Simulation summary

When a neutral Al interstitial in Zn3Al2O6 (space group R3m) (44-atom cell) is calculated with DFT-PBEsol, the calculated largest gap near E$_F$ is 1.121 eV and the calculated ε(lowest unoccupied) − ε(highest occupied) is 0.000 eV.
We ran DFT-HSE06 on the neutral point defect $\mathrm{v_{Ti}}$ in PbTi$_2$Ba$_3$O$_9$ (space group Amm2) (30-atom cell) (remark: doubtful: the run may have ended in a false, metastable or unconverged electronic or spin state) and found that its calculated largest gap near E$_F$ is 0.632 eV, its calculated ε(lowest unoccupied) − ε(highest occupied) is 0.000 eV, its total spin moment per cell is 4 μB and its maximum spin magnetic moment on a single atom is 0.827 μB.